[HSE06] substitutional F at the O site in a-InGaZnO with In:Ga:Zn = 1:1:2, O site, first coordination shell in the undefected structure: 2 Ga (1.79, 1.85 Å) + 1 Zn (1.94 Å) (remark: a learned potential made the glass; not checked against measurements; one site in one model): reaction energy of filling the O vacancy (negative if favourable) (from ½F2, charge 0 when empty and +1 when filled, Fermi level at the conduction band minimum) = -3.68 eV, reaction energy of filling the O vacancy (negative if favourable) (from ½F2, charge +2 when empty and +1 when filled, Fermi level at the conduction band minimum) = -3.80 eV
[HSE06] substitutional N on the O site in amorphous Ga-Zn-O (Ga:Zn = 1:5), O site, first coordination shell in the undefected structure: 2 Zn (1.88, 1.90 Å) + 1 Ga (1.98 Å) (remark: a learned potential made the glass; not checked against measurements, and a related check on crystals missed; one site in one model; includes a lasting rearrangement of the glass): reaction energy of filling the O vacancy (negative if favourable) (from ½N2, charge 0 when empty and -1 when filled, Fermi level at the conduction band minimum) = 1.19 eV, reaction energy of filling the O vacancy (negative if favourable) (from ½N2, charge +2 when empty and -1 when filled, Fermi level at the conduction band minimum) = 0.48 eV
[r2SCAN] substitutional N at the O site in a-InGaZnO with In:Ga:Zn = 1:2:1, O site originally coordinated by Ga (1.85 Å), Zn (1.94 Å) and In (2.27 Å) (remark: a learned potential made the glass; not checked against measurements, and a related check on crystals missed; one site in one model): reaction energy of filling the O vacancy (negative if favourable) (from ½N2, charge 0 when empty and -1 when filled, Fermi level at the conduction band minimum) = 0.47 eV, reaction energy of filling the O vacancy (negative if favourable) (from ½N2, charge +2 when empty and -1 when filled, Fermi level at the conduction band minimum) = -0.27 eV
[HSE06] fluorine incorporated in place of oxygen in the amorphous InGaZnO₄ network, O site, first coordination shell in the undefected structure: 2 Ga (1.84, 1.88 Å) + 1 Zn (2.03 Å) (remark: a learned potential made the glass; not checked against measurements; one site in one model): reaction energy of filling the O vacancy (negative if favourable) (from ½F2, charge 0 when empty and +1 when filled, Fermi level at the conduction band minimum) = -4.08 eV, reaction energy of filling the O vacancy (negative if favourable) (from ½F2, charge +2 when empty and +1 when filled, Fermi level at the conduction band minimum) = -4.21 eV
[HISS] F on O's site in amorphous In-Ga oxide (In:Ga = 1:5), at an O site originally bonded to Ga at 1.84 Å, Ga at 1.84 Å, Ga at 1.92 Å (remark: a learned potential made the glass; not checked against measurements; one site in one model): reaction energy of filling the O vacancy (negative if favourable) (from ½F2, charge 0 when empty and +1 when filled, Fermi level at the conduction band minimum) = -3.42 eV, reaction energy of filling the O vacancy (negative if favourable) (from ½F2, charge +2 when empty and +1 when filled, Fermi level at the conduction band minimum) = -6.12 eV
[HSE06] substitutional F on the O site in amorphous Ga-Zn-O (Ga:Zn = 2:1), O site, d(Ga–O) = 1.86, 1.92, 2.02 Å in the defect-free cell (remark: a learned potential made the glass; not checked against measurements; one site in one model): reaction energy of filling the O vacancy (negative if favourable) (from ½F2, charge 0 when empty and +1 when filled, Fermi level at the conduction band minimum) = -4.37 eV, reaction energy of filling the O vacancy (negative if favourable) (from ½F2, charge +2 when empty and +1 when filled, Fermi level at the conduction band minimum) = -4.76 eV
[HSE06 (relaxed in HSE06)] substitutional F at the O site in a-InGaZnO with In:Ga:Zn = 3:1:1, first shell of the O site before the defect is introduced: Zn at 2.07 Å, In at 2.12, 2.16 and 2.22 Å (remark: a learned potential made the glass; not checked against measurements; one site in one model): reaction energy of filling the O vacancy (negative if favourable) (from ½F2, charge 0 when empty and +1 when filled, Fermi level at the conduction band minimum) = -4.69 eV, reaction energy of filling the O vacancy (negative if favourable) (from ½F2, charge +2 when empty and +1 when filled, Fermi level at the conduction band minimum) = -4.81 eV
[DD-PBE0] substitutional F at the O site in a-InGaZnO with In:Ga:Zn = 1:4:1, O site originally coordinated by Ga (1.91 Å), Zn (1.92 Å) and In (2.44 Å) (remark: a learned potential made the glass; not checked against measurements; one site in one model): reaction energy of filling the O vacancy (negative if favourable) (from ½F2, charge 0 when empty and +1 when filled, Fermi level at the conduction band minimum) = -4.32 eV, reaction energy of filling the O vacancy (negative if favourable) (from ½F2, charge +2 when empty and +1 when filled, Fermi level at the conduction band minimum) = -4.96 eV
[HSE06] F on O's site in amorphous In-Ga-Zn oxide (In:Ga:Zn = 5:1:3), at an O site originally bonded to Zn at 1.91 Å, Zn at 1.98 Å, In at 2.29 Å, In at 2.50 Å (remark: a learned potential made the glass; not checked against measurements; one site in one model; includes a lasting rearrangement of the glass): reaction energy of filling the O vacancy (negative if favourable) (from ½F2, charge 0 when empty and +1 when filled, Fermi level at the conduction band minimum) = -5.56 eV, reaction energy of filling the O vacancy (negative if favourable) (from ½F2, charge +2 when empty and +1 when filled, Fermi level at the conduction band minimum) = -4.37 eV
[HISS] N on O's site in amorphous In-Ga-Zn oxide (In:Ga:Zn = 2:1:3), at an O site originally bonded to In at 2.10 Å, In at 2.10 Å, Zn at 2.17 Å, In at 2.26 Å (remark: a learned potential made the glass; not checked against measurements, and a related check on crystals missed; one site in one model): reaction energy of filling the O vacancy (negative if favourable) (from ½N2, charge 0 when empty and -1 when filled, Fermi level at the conduction band minimum) = 0.00 eV, reaction energy of filling the O vacancy (negative if favourable) (from ½N2, charge +2 when empty and -1 when filled, Fermi level at the conduction band minimum) = 0.36 eV
[DD-PBE0] substitutional N on the O site in amorphous In-Ga-O (In:Ga = 1:1), at an O site originally bonded to Ga at 1.82 Å, In at 2.03 Å, Ga at 2.11 Å (remark: a learned potential made the glass; not checked against measurements, and a related check on crystals missed; one site in one model; includes a lasting rearrangement of the glass): reaction energy of filling the O vacancy (negative if favourable) (from ½N2, charge 0 when empty and -1 when filled, Fermi level at the conduction band minimum) = 0.40 eV, reaction energy of filling the O vacancy (negative if favourable) (from ½N2, charge +2 when empty and -1 when filled, Fermi level at the conduction band minimum) = -2.10 eV
[HSE06 (relaxed in HSE06)] substitutional N at the O site in a-InGaZnO with In:Ga:Zn = 2:1:2, oxygen position formerly bound to one zinc (1.97 Å) and two indium atoms (2.04, 2.09 Å) (remark: a learned potential made the glass; not checked against measurements, and a related check on crystals missed; one site in one model): reaction energy of filling the O vacancy (negative if favourable) (from ½N2, charge 0 when empty and -1 when filled, Fermi level at the conduction band minimum) = 1.17 eV, reaction energy of filling the O vacancy (negative if favourable) (from ½N2, charge +2 when empty and -1 when filled, Fermi level at the conduction band minimum) = 0.81 eV
[DD-PBE0] F on O's site in amorphous In-Ga-Zn oxide (In:Ga:Zn = 5:1:6), at an O site originally bonded to Zn at 1.90 Å, Zn at 1.93 Å, In at 2.09 Å (remark: a learned potential made the glass; not checked against measurements; one site in one model; includes a lasting rearrangement of the glass): reaction energy of filling the O vacancy (negative if favourable) (from ½F2, charge 0 when empty and +1 when filled, Fermi level at the conduction band minimum) = -4.32 eV, reaction energy of filling the O vacancy (negative if favourable) (from ½F2, charge +2 when empty and +1 when filled, Fermi level at the conduction band minimum) = -4.64 eV
[r2SCAN] substitutional F at the O site in a-InGaZnO with In:Ga:Zn = 1:3:2, O site, first coordination shell in the undefected structure: 2 Ga (1.82, 1.88 Å) + 1 Zn (1.94 Å) (remark: a learned potential made the glass; not checked against measurements; one site in one model): reaction energy of filling the O vacancy (negative if favourable) (from ½F2, charge 0 when empty and +1 when filled, Fermi level at the conduction band minimum) = -4.34 eV, reaction energy of filling the O vacancy (negative if favourable) (from ½F2, charge +2 when empty and +1 when filled, Fermi level at the conduction band minimum) = -5.00 eV
[HISS] N on O's site in amorphous In-Ga oxide (In:Ga = 3:1), at an O site originally bonded to Ga at 2.01 Å, In at 2.07 Å, In at 2.08 Å, In at 2.28 Å (remark: a learned potential made the glass; not checked against measurements, and a related check on crystals missed; one site in one model): reaction energy of filling the O vacancy (negative if favourable) (from ½N2, charge 0 when empty and -1 when filled, Fermi level at the conduction band minimum) = 0.13 eV, reaction energy of filling the O vacancy (negative if favourable) (from ½N2, charge +2 when empty and -1 when filled, Fermi level at the conduction band minimum) = 0.21 eV
[DD-PBE0] substitutional F on the O site in amorphous In-Zn-O (In:Zn = 2:1), O site, d(In–O) = 2.04, 2.05, 2.11 Å in the defect-free cell (remark: a learned potential made the glass; not checked against measurements; one site in one model): reaction energy of filling the O vacancy (negative if favourable) (from ½F2, charge 0 when empty and +1 when filled, Fermi level at the conduction band minimum) = -3.95 eV, reaction energy of filling the O vacancy (negative if favourable) (from ½F2, charge +2 when empty and +1 when filled, Fermi level at the conduction band minimum) = -4.34 eV